Computed values

| compound | symmetry | functional | remark | ΔH_mix relative to Na₂LaBiTe₄ (P2/m) and Na₂LaBiS₄ (P2/m) [meV per atom] |
|---|---|---|---|---|
| Na2LaBiTe3S | Pm | LDA | - | 4.423 |
| Na₂LaBiTe₂S₂ | P2/m | r2SCAN | doubtful: the cell and its end members may not have kept one structure | 31.70 |
| Na₂LaBiTeS₃ | Pm | HSE06 | doubtful: it includes the strain energy of another functional's geometry | 8.788 |